Simulation summary

Q: What does r2SCAN on r2SCAN+rVV10 geometries give for a surface Ta atom (bonded to H and 3 N, and to S of the adsorbate; level with the adsorbate-free surface's top heavy atom) beside reacted EtSH (split into C2H5 (on Ta), S (on Ta) and H (on Ta)) on bare θ-TaN(0001), ending in Ta (coverage 1.12 per nm²) (remark: the surface is metastable, as it has a lower form; other products may be lower)?
A: The ground-state QTAIM charge of Ta is 1.19 e and the Q_Bader of Ta (final state, incl. core-hole charge) is 0.57 e.

Q: What does RPBE give for a C monomer on Ag(110) (remark: the same calculation in r2SCAN+rVV10 missed its lab check on barriers; the adatom is metastable, as it's lower once it enters or rearranges the surface)?
A: The Ed (hopping, easiest direction) is 0.185 eV.

Q: What does HSE06-D3(BJ)//r2SCAN+rVV10 give for the reaction H2(g) + C2H5* → H* + C2H6(g) (exchange with a surface group; the molecule's H atom bonds to the surface group's C atom, and the rest of the molecule stays on the surface) at a surface Ga atom on otherwise clean GaN(10-10) (a neighbouring N bears H, 1.32 nm² cell) (remark: not checked against measurements)?
A: The binding energy before reaction (negative if bound) is -0.19 eV, the net reaction energy including product desorption, from separated reactants to separated products is 0.48 eV, the E(adsorbed products) − E(separated reactants), before desorption is -0.02 eV and the product desorption energy is 0.51 eV.

Q: What does r2SCAN with half a core hole give for an O atom (neighbours Ga at 1.91 Å (which has 5 O), In at 2.05 Å (5 O), In at 2.05 Å (5 O)) in amorphous In-Ga-Zn-O (In:Ga:Zn = 2:3:1) (defect-free, quenched sample 4, 1 eV broadening, energy scale calibrated to ZnO's measured peak) (remark: such values missed their lab check; a learned potential made the glass)?
A: The rising-edge energy at 0.25 Mb in the O K-edge absorption spectrum is 531.66 eV, the centroid energy of the O K-edge absorption spectrum between 528 and 548 eV is 538.87 eV, the energy position of peak 1 of 3 in the O K-edge X-ray absorption near-edge structure is 533.5 eV, the position of the 2nd of 3 oxygen K-edge absorption peaks is 539.2 eV and the O K-edge absorption peak energy (3rd of 3 peaks) is 546.0 eV.

Task: estimate the RPBE//r2SCAN+rVV10 result for the reaction 1/2 O2(g) → O(surface) on Ge(110), with one H on each top Ge atom, after adsorbing 8.8 O per nm² (1.36 nm² cell) (remark: r2SCAN+rVV10 missed its lab check on metals).
Answer: mean energy change of the reaction on going from zero to this coverage -2.40 eV and average reaction energy from 4.4 per nm² to this coverage -2.39 eV

Task: estimate the r2SCAN ΔSCF on r2SCAN+rVV10 geometries result for a surface Ir atom (bonded to H and 9 Ir; level with the adsorbate-free surface's top heavy atom; one of 2 alike) beside reacted SiH2(NEt2)2 (split into C8H20N2Si (on Ir) and 2 × H (on Ir)) on adsorbate-free Ir(111) (coverage 0.63 per nm²) (remark: its lab check passed, but had no case like this; other products may be lower).
Answer: Ir 4f7/2 core-level binding energy relative to EF (calibrated against one experimental peak) 60.32 eV, ΔBE(Ir 4f7/2) vs. the substrate peak -0.49 eV, initial-state contribution to the Ir 4f7/2 core-level shift relative to the substrate peak -0.50 eV and ΔBE_final(Ir 4f7/2) vs. substrate peak 0.01 eV

Task: estimate the PBEsol at r2SCAN's lattice result for silver on the zinc site next to aluminum on the zinc site in zinc(II) oxide (charge +1, C1 symmetry, local vibrational mode: the 2nd highest of 8, mainly a stretch of O-Al) (remark: its lab check passed, but had no case like this).
Answer: harmonic vibrational frequency 666 cm^-1

Q: What does transition-state theory on PBEsol with r2SCAN+rVV10's prefactor give for a P monomer on Mg(0001) (remark: the same calculation in r2SCAN+rVV10 missed its lab check on barriers)?
A: The site-to-site jump frequency per path along the easiest direction at 25 °C is 1.5e+09 s⁻¹, the site-to-site jump frequency per path along the easiest direction at 100 °C is 7.8e+09 s⁻¹, the site-to-site jump frequency per path along the easiest direction at 250 °C is 5.1e+10 s⁻¹ and the site-to-site jump frequency per path along the easiest direction at 400 °C is 1.4e+11 s⁻¹.

Task: estimate the PBEsol on r2SCAN geometries result for cadmium on the aluminum site in cubic platinum dialuminide (space group Fm-3m, cubic) (rich limits set by the pure elements or spontaneous vacancies, ignoring other compounds) (remark: not checked against measurements).
Answer: solution energy of Cd under Pt-rich conditions, relative to bulk Cd -0.04 eV and solution energy of Cd under Al-rich conditions, relative to bulk Cd 1.26 eV

Q: What does DFT (PBEsol) give for polar orthorhombic HfO2 with Ti substituting for 12.5% of the cations ((111) film at -2% biaxial strain, one quasi-random Hf28Ti4O64 cell, uniform polarization reversal through the tetragonal structure) (remark: the same calculation in r2SCAN+rVV10 missed its lab check; the tetragonal structure is distorted; real films switch at far lower fields)?
A: The ideal coercive field from the steepest point of the switching energy profile, forward is 11.0 MV/cm and the ideal coercive field from the steepest point of the switching energy profile, backward is 12.6 MV/cm.

Q: What does HSE06 hybrid DFT give for C on O's site with added H near the interface of amorphous Al2O3 on amorphous InGaZn4O7 (0.3 Å into the amorphous Al2O3 from interface 1) (remark: one site in one model; a metastable level; this method missed its lab check)?
A: The Fermi level above the amorphous InGaZn4O7 VBM at which charge states +2 and +1 have equal formation energy is 1.41 eV and the Fermi level above the amorphous InGaZn4O7 VBM at which charge states 0 and -1 have equal formation energy is 1.74 eV.

Q: What does r2SCAN meta-GGA give for an In atom (bonded to 5 O; 2.65 Å from the defect) at an O vacancy holding one H (charge +1; as H on metal; the missing O was bonded to 3 In and 1 Ga; nearest metals In at 2.0 Å, In at 2.1 Å, Ga at 2.1 Å, In at 2.7 Å and Ga at 3.7 Å) in indium gallium oxide (amorphous, 3 In per 1 Ga) (remark: such values missed their lab check, which had only other elements; a learned potential made the glass; the sign means little, as η is near 1)?
A: The ¹¹⁵In quadrupolar coupling constant C_Q is -209 MHz and the electric-field-gradient (EFG) asymmetry η is 0.91.

Task: estimate the ωB97M-V//ωB97X-D3(BJ) result for the gas-phase ion-pair formation e⁻ + TiH(iPr)3 → TiH(iPr)2⁺ + iPr⁻ + e⁻ (remark: not checked against measurements).
Answer: thermodynamic threshold energy at 0 K 8.24 eV

Q: What does HSE06 on r2SCAN geometries give for a Ga atom (bonded to 5 O; 3.57 Å from the defect) at an O vacancy with one H 3.0 Å away (charge -1; as H on metal; the missing O was bonded to 3 Ga; the metals nearest to the vacant site are Ga at 1.5 Å, Ga at 1.8 Å, Ga at 2.3 Å, Ga at 3.2 Å and Ga at 3.5 Å) in Ga2O3 in the amorphous phase (remark: such values missed their lab check; a learned potential made the glass; metals trap two of the electrons)?
A: The ⁷¹Ga C_Q is -10.9 MHz.

Task: estimate the rev-vdW-DF2 result for an ordered monolayer of the carboxylic acid C7HF5O2 (R-COOH → RCOO* + H*, R = pentafluorophenyl, H* on a surface anion) on pristine (110) surface of rutile TiO2 (2.09 molecules per nm², 2 per cell) (remark: this kind of calculation missed its lab check; sensitive to the slab's thickness; such tilts were far too large).
Answer: mean chain tilt from the substrate normal 28.5 °

Task: estimate the HSE06 ΔSCF on r2SCAN geometries result for a random atom in amorphous In-Ga-Zn-O (In:Ga:Zn = 4:1:1) (defect-free) (remark: not checked against measurements; a learned potential made the glass).
Answer: O 1s BE shift vs. the defect-free film's O mean (average of 56 sites) 0.03 eV, O 1s core-level binding energy shift relative to the O average in the defect-free film (minimum over 56 sites) -0.85 eV, XPS binding-energy shift of O 1s from the oxygen average in the defect-free film (highest value among 56 sites) 0.97 eV, 1σ spread of the O 1s core-level binding-energy shift over 56 sites 0.37 eV and O 1s core-level shift (CLS) from the mean O 1s binding energy of the defect-free film, averaged over the 9 sites with 2 In and 1 Ga nearest neighbours 0.05 eV

Q: What does ωB97M-V//ωB97X-D3(BJ) give for the gas-phase dissociative electron attachment e⁻ + BPhCl2 → BPhCl⁻ + Cl (remark: not checked against measurements; a ground state's spin is unsure)?
A: The thermodynamic threshold energy at 0 K is 4.46 eV.

Task: estimate the rev-vdW-DF2 result for F diffusion from a deeper to a shallower site at Co/Si-terminated CoSi2(110) (the most weakly bound atom of an adsorbed layer of 9.9 F atoms/nm² (8 per cell), with the others left on the surface, from its most stable site 2.15 to 4.3 Å deep to that up to 2.15 Å deep) (remark: not checked against measurements; the shallow and deep sites lie at nearly one depth; the layer reconstructs the surface, and other reconstructions may be lower; a host atom moved far off its site).
Answer: overall activation energy (no ZPE) 0.73 eV, zero-point vibrational energy (ZPVE) correction to the barrier height -0.01 eV and frequency prefactor evaluated at 300 °C 4.6e+12 s⁻¹

Task: estimate the DD-r2SCAN result for carbon on the oxygen site next to a copper interstitial in low quartz (silicon dioxide) (net spin 1 μB at charge 0 and 0 μB at charge -1, in a metastable form at charge 0) (remark: such values missed their lab check).
Answer: vertical emission energy for radiative electron capture at charge state 0 3.01 eV, vertical optical ionization energy, electron to the conduction band, initial charge state -1 5.79 eV, vertical photoluminescence energy for hole capture at charge -1 4.79 eV and vertical photoionization energy for hole emission from charge state 0 7.57 eV

Task: estimate the TASK on r2SCAN geometries result for SnO2 (tetragonal, P42/mnm) with 2.08% I occupancy of the O site (1.1×10²¹ cm⁻³) (periodic array of neutral dopants, at the undoped r2SCAN lattice, site symmetry m, no spin-orbit coupling) (remark: not checked against measurements; another form is close in energy, and other methods may prefer it).
Answer: number of free electrons per dopant atom 1

Task: estimate the rev-vdW-DF2 result for Si2H6 on nickel-terminated δ-Ni2Si(100) (axes b < a < c) with a pre-existing CH2CHCH2 coverage of 2.9 per nm² (1.05 nm² cell) (remark: this method missed its lab check on clean surfaces; the layer rearranges into a higher form than its reference, and a lower one may exist; it may split as it lands).
Answer: adsorption energy ΔE_ads (exothermic negative) -1.80 eV and shift in adsorption energy vs. the clean surface (positive if weaker) 1.20 eV

Q: What does HSE06 on r2SCAN geometries give for an O atom (neighbours Ga at 1.83 Å (which has 4 O), Ga at 1.97 Å (4 O), Zn at 2.01 Å (4 O); H at 2.08 Å; 2.08 Å from the defect) at interstitial H (charge 0; as unbonded H; nearest metals Zn at 2.4 Å, Ga at 2.6 Å, Ga at 2.7 Å, Ga at 2.7 Å and Ga at 2.8 Å) in gallium zinc oxide (amorphous, 5 Ga per 1 Zn) (remark: a learned potential made the glass; this form is never the stable one in HSE06)?
A: The ¹⁷O isotropic hyperfine coupling constant is -65.0 MHz, the principal ¹⁷O HFCC (smallest in magnitude) is -45.0 MHz, the ¹⁷O hyperfine principal value (intermediate in magnitude) is -46.0 MHz and the largest-magnitude principal component of the oxygen-17 hyperfine interaction is -104 MHz.

Task: estimate the HISS result for boron on the silicon site next to carbon on the nitrogen site in β-silicon nitride (space group P6_3/m, hexagonal) (on the N site with 3 Si neighbours at a mean 1.73 Å, net spin 1 μB at charge +1 and 0 μB at charge 0) (remark: such values missed their lab check).
Answer: Franck–Condon relaxation energy in charge state +1 after a vertical transition from charge state 0 2.18 eV, Huang–Rhys factor S for relaxation in charge state +1 from the geometry of charge state 0 39, ħΩ (charge +1, +1/0 configuration coordinate) 53 meV, Franck–Condon relaxation energy in charge state 0 after a vertical transition from charge state +1 1.59 eV, Huang–Rhys factor S for relaxation in charge state 0 from the geometry of charge state +1 21 and ħΩ (charge 0, +1/0 configuration coordinate) 71 meV

Q: What does DD-r2SCAN + one-dimensional multiphonon theory with HSE06 coupling give for manganese on the hafnium site in zircon-type hafnium orthosilicate (net spin 3 μB at charge 0 and 4 μB at charge -1) (remark: from an extrapolated curve; other routes probably dominate; such values missed their lab check badly, and real capture can be far faster)?
A: The hole trapping cross-section at 300 K, direct multiphonon mechanism, trap charge -1 before capture is 1.4e-19 cm².